Simulation summary

With r2SCAN on HSE06 geometries, we obtain for the complex formed by a Mn dopant on a Ga site and a vacant Ga site (MnGa–VGa) in gallium(III) nitride (charge -3, spin 2, about Cs symmetry, nucleus: Ga with 4 N at 1.92 to 1.96 Å, 3.19 Å from the atom with the most spin, mean of 2 alike) (remark: may be spin-contaminated) a quadrupole coupling eQVzz/h of ⁶⁹Ga of -7.29 MHz and a net spin on the atom (in its Voronoi cell) of 0.011 electrons.